1. GaTaO4 [Cmmm], +2% axial strain in the [100] direction: PET-MAD-S 1.6 (machine-learned potential) elastic strain energy 7.009 meV/atom, stress along the uniaxial loading direction (positive for tension) 10.22 GPa
2. wurtzite InP [P63mc], -2.4% biaxial strain in the (11-20) plane, other dimensions held: Vashishta (force field) elastic strain energy 13.81 meV/atom, average of the two in-plane principal stresses (tension taken as positive) -3.647 GPa
3. CdZnSSe [R3m], -3% axial strain in the [0001] direction: Stillinger-Weber (force field) elastic strain energy 6.993 meV/atom, stress along the uniaxial loading direction (positive for tension) -3.132 GPa
4. MgCdSi2P4 [I-4], ε_biax = -2.4% in the (001) plane: PET-MAD-S 1.6 (machine-learned potential) elastic strain energy 7.494 meV/atom, average of the two in-plane principal stresses (tension taken as positive) -2.449 GPa